DFT results

## orthorhombic Cs2Cd3Se4 in Ibam, #72
PBE results
calculated bandgap energy: 1.57 eV

## monoclinic Rb2WSe4 in C2/m, #12
PBE results
calculated bandgap energy: 1.54 eV

## rhombohedral Ba6V2W2O17 in R-3m, #166
HSE06 results
calculated bandgap energy: 4.23 eV

## tetragonal BaBe2As2 in I4/mmm, #139
r²SCAN results
calculated bandgap energy: 0.41 eV

## cubic MgInF3 in Pm-3m, #221
HSE06 results
calculated bandgap energy: 3.70 eV

## triclinic Ag5Cl7 in P-1, #2, treated as non-magnetic
HSE06 results
calculated bandgap energy: 0.65 eV

## trigonal PbMg(TeO3)2 in P-3m1, #164
HSE06 results
calculated bandgap energy: 3.63 eV

## Sr2Br3 in P63mc
HSEsol results
calculated bandgap energy: 1.19 eV